First-principles data

DFT-LDA run on zinc metastannate (space group C2/m, No. 12) finished: bulk modulus = 140 GPa
SevenNet-l3i5+D3(BJ) (machine-learned potential) run on Mg₄ZnCdO₆ (space group Pm, No. 6) finished: bulk modulus = 158 GPa
PET-OMat-S (machine-learned potential) run on MnSnSb₂O₈ (space group C2/m, No. 12) finished: bulk modulus = 48 GPa
PET-MAD-S 1.6 (machine-learned potential) run on CsNa₄Ba (space group P6̄m2, No. 187) finished: bulk modulus = 6 GPa
PBE+D3(BJ) run on ordered Sr₀.₅Ca₀.₅F₂ (space group P4/mmm, No. 123) finished: bulk modulus = 73 GPa
MACE-MPA-0 (machine-learned potential) run on Hf2GeSi3N8 (space group Pm) finished: bulk modulus = 153 GPa
PET-OMat-S (machine-learned potential) run on IrCo₂Al (space group Immm, No. 71) finished: bulk modulus = 190 GPa
PET-OMat-S (machine-learned potential) run on In4Ga3BAl2Sb10 (space group C2) finished: bulk modulus = 44 GPa
GFN1-xTB (tight binding) run on ordered Hf₀.₂Ti₀.₈N (space group R3̄m, No. 166) finished: bulk modulus = 224 GPa
SevenNet-l3i5 (machine-learned potential) run on Ta₃VZr₄C₄N₄ (space group P3m1, No. 156) finished: bulk modulus = 259 GPa
PET-MAD-S 1.6 (machine-learned potential) run on Mo2GeSi3 (space group Amm2) finished: bulk modulus = 184 GPa
SevenNet-0 (machine-learned potential) run on Al₃PAs₂ (space group I4̄m2, No. 119) finished: bulk modulus = 77 GPa
SevenNet-0 (machine-learned potential) run on Pb₃S₂Se (space group P3̄m1, No. 164) finished: bulk modulus = 47 GPa
PET-OMat-S (machine-learned potential) run on Ru₂NiPt₃Al₆ (space group Cm, No. 8) finished: bulk modulus = 185 GPa
PET-OMat-S (machine-learned potential) run on Co₂Pd₃PtNi₂ (space group Amm2, No. 38) finished: bulk modulus = 160 GPa
PET-OMAD-S (machine-learned potential) run on Tl₂ZnI₂Cl₂ (space group P2₁, No. 4) finished: bulk modulus = 13 GPa